Simulation summary

When a surface Si atom (bonded to 4 O, and to C of the adsorbate; 1.6 Å below the adsorbate-free surface's top heavy atom) beside intact adsorbed CH2 on α-cristobalite SiO2(101) with 4.9 Q³ silanols/nm² (areal coverage of 0.61 per square nanometer) is calculated with HSE06 ΔSCF on r2SCAN+rVV10 geometries (remark: its lab check passed, but had no case like this; at best metastable, as a reacted form is lower), the Si 2p3/2 core-level binding energy (CLBE, from the surface's pre-adsorption vacuum level, aligned to one measured peak) is 107.68 eV and the Si 2p3/2 chemical shift referenced to the substrate's own Si 2p3/2 line is -1.02 eV. When Mg substituting for Ni in fluorite-type nickel disilicide is calculated with RPBE (remark: not checked against measurements), the isotropic elastic dipole (positive for lattice expansion) is 15.9 eV. When rearranged clean β-Ga2O3(010) following O → 2 F substitution at 5.1 sites/nm² (lateral cell area of 1.37 nm²) is calculated with HSE06//r2SCAN+rVV10 (remark: a rebuilt layer, which a real surface needn't reach), the ΔV_vac relative to the unmodified surface, referenced to the bulk-like potential in the slab interior is 0.14 eV. We ran CCSD(T)//PBE0-D3(BJ) on the gas-phase reaction SeH(tBu) → SeH2 + Me2C=CH2 (remark: not checked against measurements) and found that its ΔH(298 K) of reaction is 78.6 kJ/mol. We ran transition-state theory on PBE0-D3(BJ) with Lindemann falloff on the gas-phase reaction SiFI3 → SiFI + I2 (remark: the same calculation in ωB97M-V missed its lab check on main-group rates) and found that its log10 of the first-order rate constant in s⁻¹ at 300 °C under 100 Pa of N2 is -12.8. We ran ωB97M(2)//PBE0-D3(BJ) on the gas-phase reaction [InCl2(SH)]2 → 2 InCl2(SH) (remark: not checked against measurements) and found that its heat of dissociation at 298 K is 143.9 kJ/mol. We ran transition-state theory on HSE06-D3(BJ)//r2SCAN+rVV10 with a CCSD(T) cluster correction on the etch step (*O)2(*SiCl)SiCl + HCl(g) → (*O)(*SiCl)SiCl2 + *OH (HCl breaking the Si-O back bond; O inserted in two of its back bonds) on silicon (100) surface in the 2×1 reconstruction with one chlorine atom at each end of every dimer (periodic slab with a lateral area of 1.18 nm²) (remark: r2SCAN+rVV10 missed its lab check on barriers) and found that its log10(r/s⁻¹) for barrier crossing per vacant site from the gas at 1 Torr and 25 °C is -24.5, its log10(r/s⁻¹) for barrier crossing per vacant site from the gas at 1 Torr and 250 °C is -12.9, its log10(r/s⁻¹) for barrier crossing per vacant site from the gas at 1 Torr and 600 °C is -6.5, its base-10 logarithm of the first-order rate constant in s⁻¹ for reaction of the adsorbed reactant at 25 °C is -18.7 and its base-10 logarithm of the first-order rate constant in s⁻¹ for reaction of the adsorbed reactant at 250 °C is -6.3. We ran r2SCAN + Boltzmann transport with a constant mean free path on Mg2Ga [P-62c] (structure optimized with r2SCAN) (remark: this method missed its lab check; the bands' parts of the mean Hall coefficient nearly cancel, so unequal scattering could change even its sign) and found that its apparent carrier density 1/(e·abs(⟨RH⟩)) at 295 K is 6.25 ×10²² cm⁻³ and its 295 K Hall mobility per nm of MFP is 0.487 cm²/Vs. When atomic F adsorbed on Mo(110), with half a layer of O in threefold hollows (2×1) (surface concentration 0.89E14 cm-2) is calculated with vdW-DF2, the d_min(F_ads-Mo_surf) is 2.16 Å. We ran PBEsol on TiO2 (anatase, 16 f.u.) with 2 of the Ti sites occupied by La and 1 of the O sites vacant (energetically most favorable arrangement found, stress-free cell (P1), referred to ideal anatase axes with a ≤ b, mechanically clamped single-domain response at 0 K) (remark: the same calculation in r2SCAN+rVV10 missed its lab check; the anatase cell is partly reconstructed; functionals give different space groups; seems to include a switch that may be irreversible; the cell is polar, so this may be a frozen ferroelectric's response) and found that its large-signal permittivity along a over ±1 MV/cm is 90.7, its electric-field-induced polarisation at 1 MV/cm along the stiffer of the ±a directions is 6.46 μC/cm², its energy storage density at 1 MV/cm along the a axis, in the stiffer sense is 3.25 J/cm³, its a-axis polarisation induced by a field of 1 MV/cm in the more polarisable sense is 9.42 μC/cm² and its ESD at 1 MV/cm along a (softer bias polarity) is 3.58 J/cm³. When the complex formed by B substituting for Si and O substituting for N in β-silicon nitride (defect charge 0, at the N position coordinated by 3 silicon atoms at 1.73 Å) is calculated with r2SCAN (remark: such values missed their lab check; the frozen core may make Si's shifts 10 to 20% too large), the Si 2p XPS binding energy shift from the pristine host (initial-state approximation, one atom 2.4 Å away from the defect center) is 0.18 eV, the Si 2p XPS binding energy shift from the pristine host (initial-state approximation, one atom 2.5 Å away from the defect center) is 0.19 eV, the Si 2p XPS binding energy shift from the pristine host (initial-state approximation, one atom 3.2 Å away from the defect center) is -0.03 eV and the initial-state Si 2p core-level binding-energy shift relative to the perfect crystal, averaged over 2 atoms 3.5 Å from the defect center is -0.07 eV. When an O atom (bonded to 1 In, 1 Ga and 1 Zn; 3.98 Å from the defect) at interstitial H (charge +1; as a hydroxyl; nearest metals Ga at 2.5 Å, Zn at 2.5 Å, Zn at 2.5 Å, Zn at 2.6 Å and Ga at 3.0 Å) in amorphous InGaZnO4 (a-InGaZnO4) is calculated with r2SCAN (remark: not checked against measurements; a learned potential made the glass; without the cell's charged background, about 0.2 eV higher per unit of positive charge; with the core hole its sign may differ), the O 1s XPS binding energy shift (initial-state approximation) referenced to the mean of all O sites in the defect-free film is 0.14 eV and the O 1s binding energy shift without final-state effects, relative to the same atom in the absence of the defect is 0.13 eV. We ran HSE06 on r2SCAN geometries on a Ga atom (bonded to 4 O; 2.51 Å from the defect) at interstitial H (charge -1; as H on metal; nearest metals Ga at 1.5 Å, Ga at 2.5 Å, In at 2.6 Å, In at 3.0 Å and In at 3.1 Å) in amorphous In-Ga-Zn-O (In:Ga:Zn = 2:2:1) (remark: such values missed their lab check; a learned potential made the glass; usually not the lowest form at this charge; includes a lasting rearrangement of the glass; the sign means little, as η is near 1) and found that its gallium-71 quadrupolar coupling C_Q is 15.8 MHz. When the aqueous cleavage of the Hf-O bond of Hf(OH)3-OHf(OH)3 (a cluster model of HfO2) by oxalic acid (explicit solvation by 3 further H2O, 1 mol dm⁻³ etchant, mechanism in which the metal first coordinates the new ligand) is calculated with ωB97M-V/SMD//B3LYP-D4 (remark: this method missed its lab check; the change with temperature is unreliable; rough, as its top isn't a saddle; the metal has fewer neighbors than in many solids, so may react far more easily than its film; the metal may hold too few waters; ωB97M-V's barriers on metals are below measured ones; forms with a further bridge, which can be much lower, were left out), the ΔG‡(80 °C, largest rise from reactants or any earlier minimum) is 71.3 kJ/mol and the decadic logarithm of the Eyring–Polanyi rate per bond in s⁻¹ at 80 °C with etchant at 1 mol dm⁻³ is 2.3. We ran r2SCAN+rVV10 with HSE06 band edges on a Si interstitial defect in aluminum antimonide (AlSb) (remark: a lower state may be missing) and found that its zero-phonon transition energy for electron capture by the q = +2 defect is 0.98 eV, its Franck–Condon shift for electron capture at charge +2 is 0.19 eV, its average phonon energy ⟨ħω⟩ for electron trapping at a defect of charge +2 is 23 meV, its lower bound on the HR factor for electron capture at charge +2 is 8.3, its classical NMP barrier (e⁻ capture, initial charge state +2) is 0.80 eV and its emission FWHM at 300 K for electron capture in charge state +2 is 0.24 eV. When a 5-layer stack of MoS2 in AbA BaB AcA CaC AcA stacking (sites lettered from the bottom, anions in capitals) is calculated with HSE06 on r2SCAN+rVV10 geometries (remark: not checked against measurements), the valence band maximum at the Γ point with respect to the top-surface vacuum level is -5.779 eV, the contribution of layer 1 from the bottom to the valence band maximum is 3 %, the contribution of layer 2 from the bottom to the valence band maximum is 21 %, the contribution of layer 3 from the bottom to the valence band maximum is 40 %, the contribution of layer 4 from the bottom to the valence band maximum is 29 % and the contribution of layer 5 from the bottom to the valence band maximum is 6 %.